We ran r2SCAN+rVV10 on I4/mcm CuAl2(211) on R-3m RbNdO2(10-14) (remark: this method failed a lab check: work of separation) and found that its interface separation energy is 1.03 J m-2. When WC (10-10) on an InGaP₂ (001) [zincblende (100)] substrate is calculated with r2SCAN+rVV10 (remark: this method failed a lab check: work of separation), the interface separation energy is 1.93 J m-2. We ran r2SCAN+rVV10 on Fm-3m Fe3Si(110) on P-4m2 AlGaAs2(100) [zincblende (110)] (remark: this method failed a lab check: work of separation) and found that its interface separation energy is 2.36 J m-2. We ran r2SCAN+rVV10 on Na₂Se (111) on an Ag₃PSe₄ (010) substrate and found that its interface separation energy is 0.41 J m-2, its closest atomic contact across the interface is 2.54 Å and its interfacial dipole is -1.73 eV. When Ir₂Si (010) on a LaSb₅O₁₂ (10-14) substrate is calculated with r2SCAN+rVV10 (remark: this method failed a lab check: work of separation), the interface separation energy is 1.77 J m-2. When TiSb₂ (112) on a CaZn₂P₂ (0001) substrate is calculated with r2SCAN+rVV10 (remark: this method failed a lab check: work of separation), the interface separation energy is 0.75 J m-2. We ran r2SCAN+rVV10 on Pb(111) on SrF2(111) (fluorite structure) (remark: this method failed a lab check: a work of adhesion's change between two substrates) and found that its work of interfacial separation per unit area is 0.28 J m-2, its metal–substrate work of adhesion W_a (not exceeding 2σ_metal) is 0.28 J m-2 and its contact angle θ is 114 °. We ran r2SCAN+rVV10 on Bi₂Sn₂O₇ (110) on a PbS (110) substrate and found that its interface separation energy is 0.35 J m-2, its closest atomic contact across the interface is 2.39 Å and its interfacial dipole is -0.94 eV.